Calculated properties

* Si$_2$Cl$_6$* → SiCl$_2$SiCl$_3$* + Cl* on Si-precovered Ni/Si-terminated NiSi(111) (2.6 Si/nm²), 1.16 nm² cell: rev-vdW-DF2 (remark: this method missed its lab check on clean surfaces' barriers) forward activation barrier from the adsorbed reactant 0.40 eV, activation barrier for the back reaction starting from separately adsorbed products 1.33 eV, E$_{TS}$ − E(gas-phase reactant) -0.13 eV
* otherwise clean pseudomorphic Si$_{0.5}$Ge$_{0.5}$(001)-2×1 on Si (−2.0% in-plane strain), reaction PH* → P* + H* (decomposition of an adsorbed fragment; the group's H moves to a surface Si atom that is two bonds from its site) bridging the two atoms of one dimer (Si and Si), 2.36 nm² cell: r²SCAN+rVV10 (remark: one random arrangement of the alloy; the path was followed in a higher electronic state) H-Si bond length of the newly formed bond in the product 1.49 Å